crystal & space group & method & remark & mean distance from Mn to its 6 nearest neighbours [Å] & mean distance from Fe to its 6 nearest neighbours [Å] \\
\hline
monoclinic As$_4$Fe$_3$Li$_4$MnO$_{16}$ & Pm, no. 6 & PBE & not the ground state & 2.212 & 2.174 \\